DFT results

We ran HSE06 on the Al vacancy (V_Al) in θ-aluminium oxide in C2/m (Al site with O coordination number 4 and average bond distance 1.77 Å, supercell moment 2 μB for charge +1, 3 μB for charge 0) (remark: the spin is unsure; from an extrapolated curve; such values missed their lab check) and found that its Franck–Condon shift dFC in charge state 0, from the geometry of charge state +1 is 6.47 eV.